Calculated properties

Mg7S5Se2 (R-3m) | DFT (LDA) | direction-averaged hole mass mh (harmonic mean) 0.533 m_e
LuLa3Ba3O9 (R3) | WC | direction-averaged hole mass mh (harmonic mean) 1.475 m_e
Si3Ge5O16 (P1), at 6 GPa | DFT-PBEsol (remark: doubtful) | direction-averaged hole mass mh (harmonic mean) 3.678 m_e
Sn2HfS5Se (Cm) | r2SCAN+rVV10 (remark: doubtful) | direction-averaged hole mass mh (harmonic mean) 0.469 m_e
Mo2InCsO8 (P-3m1), uniaxial [11-20] strain of -1.2% | DFT-r2SCAN (remark: doubtful) | direction-averaged hole mass mh (harmonic mean) 3.315 m_e
CdMgSe2 (Amm2) | r2SCAN-L (remark: doubtful) | direction-averaged hole mass mh (harmonic mean) 0.756 m_e
Cs4CdSc2Cl12 (R-3m), +3.38% shear strain between [11-20] and [1-100] | DFT-r2SCAN (remark: doubtful) | direction-averaged hole mass mh (harmonic mean) 1.799 m_e
C3H20N4Se10 (Fmm2) | rVV10 (remark: doubtful) | direction-averaged hole mass mh (harmonic mean) 2.605 m_e
Pt2HfSe3Te3 (Cm) | MS1 (remark: doubtful: the gap is so narrow that the bands may be inverted) | direction-averaged hole mass mh (harmonic mean) 0.624 m_e
MoW3Se6Te2 (Pmm2), shear strain of +2.25% between the [010] and [001] directions | rev-vdW-DF2 (remark: doubtful) | direction-averaged hole mass mh (harmonic mean) 0.628 m_e
MgCuGaTe3 (Cm) | N12 (remark: doubtful) | direction-averaged hole mass mh (harmonic mean) 0.206 m_e
C8H10N2 (P2_1/c), at 8 GPa | rVV10 | direction-averaged hole mass mh (harmonic mean) 1.268 m_e
TiAl2BaO6 (R-3) | DFT-r2SCAN (remark: doubtful) | direction-averaged hole mass mh (harmonic mean) 2.064 m_e
Ag2ZnGeS4 (I-42m) | DFT-PBEsol | direction-averaged hole mass mh (harmonic mean) 0.249 m_e
C6H8Cl2N2Ni (P2/c) | DFT-HSE06 (remark: doubtful) | direction-averaged hole mass mh (harmonic mean) 2.717 m_e
NbTaK2O6 (Cm) | r2SCAN+D3(BJ)-ATM (remark: doubtful) | direction-averaged hole mass mh (harmonic mean) 1.548 m_e
strontium orthovanadate (C2/m), using the Ca3V2O8 cell parameters | DFT-PBEsol (remark: doubtful: two programs disagree under PBEsol) | direction-averaged hole mass mh (harmonic mean) 2.249 m_e
RbCuF6 (R-3m) | MGGAC | direction-averaged hole mass mh (harmonic mean) 5.046 m_e
SrTa2O6 (C2/m), +0.5% biaxial strain in the (100) plane | DFT-r2SCAN (remark: doubtful) | direction-averaged hole mass mh (harmonic mean) 1.284 m_e
AgC2N3 (Pnma), -3% biaxial strain in the (001) plane | DFT-r2SCAN (remark: doubtful) | direction-averaged hole mass mh (harmonic mean) 1.302 m_e
GaB3NPAs2 (Cm) | MGGAC | direction-averaged hole mass mh (harmonic mean) 0.320 m_e | optical transition energy (median) 6.187 eV
Rh2I5Br (Cm) | DFT-r2SCAN (remark: doubtful) | direction-averaged hole mass mh (harmonic mean) 1.598 m_e
Ti3La4O12 (R-3), -1% equibiaxial strain in (11-20) | DFT-PBEsol | direction-averaged hole mass mh (harmonic mean) 1.183 m_e | strain energy 2.491 meV/atom | average in-plane normal stress (+ tensile, − compressive) -3.076 GPa
KRbS5 (Cm), using the RbKSe5 cell parameters | DFT-PBEsol | direction-averaged hole mass mh (harmonic mean) 0.918 m_e